Calculated properties

formula, system, functional, remark, result
a-Si3N4 slab terminated by NH2 (4.3 nm⁻²) and NH (4.3 nm⁻²), "reaction N-H* + MoCl5 → N-MoCl4* + HCl at a full inhibitor layer of butylamine (bound by BuNH2 → C4H11N*; 1.7 per nm²), less one molecule per cell,, 1.16 nm² surface unit cell, gas-phase pressure of 10 Pa", transition-state theory on optB88-vdW//r²SCAN+rVV10, not checked against measurements; its edge-sharing tetrahedra may be unusually reactive; one patch of a glass that a learned potential made; the separated products may be too high; the slab has a lower form; with estimated vibrations, Arrhenius activation energy of desorption of the gaseous product (400 °C) 0.80 eV; log10 of the rate constant of desorption of the gaseous product in s⁻¹ (400 °C) 10.1
amorphous SiO2 with 4.1 OH/nm², "reaction O-H* + HfCp(NMe2)3 → O-Hf(C5H5)(NMe2)2* + HNMe2 (HfCp(NMe2)3 = (cyclopentadienyl)tris(dimethylamido)hafnium) at a full inhibitor layer of 1,2,4-triazole (bound by triazole + OH* → C2H2N3* + H2O; 3.4 per nm²), less one molecule per cell,, 1.45 nm² surface unit cell, gas-phase pressure of 10 Pa", transition-state theory on HSE06-D3(BJ)//r²SCAN+rVV10, not checked against measurements; one patch of a glass that a learned potential made; the slab has a lower form; with estimated vibrations, Arrhenius activation energy of desorption of the gaseous product (250 °C) 0.67 eV; log10 of the rate constant of desorption of the gaseous product in s⁻¹ (250 °C) 12.6
amorphous HfO2 with 6.7 OH/nm², "reaction C4H10O3P* + H* → BuPO3H2 at a full inhibitor layer of butylphosphonic acid (bound by BuPO3H2 + OH* → PC4H10O3* + H2O; 3.3 per nm²), cell footprint 1.19 nm²", transition-state theory on optB88-vdW//r²SCAN+rVV10, r2SCAN+rVV10 missed its lab check on layers' densities and losses; one patch of a glass that a learned potential made; other bonds change too; with estimated vibrations, Arrhenius activation energy of desorption of the gaseous product (250 °C) 3.18 eV; log10 of the rate constant of desorption of the gaseous product in s⁻¹ (250 °C) -9.7
amorphous Ta2O5 with 4.7 OH/nm², "reaction Mo(CO)6 → Mo(CO)5* + CO, 1.27 nm² surface unit cell, gas-phase pressure of 10 Pa", transition-state theory on optB88-vdW//r²SCAN+rVV10, not checked against measurements; one patch of a glass that a learned potential made; the slab has a lower form, Arrhenius activation energy of desorption of the gaseous product (250 °C) 0.27 eV; log10 of the rate constant of desorption of the gaseous product in s⁻¹ (250 °C) 11.6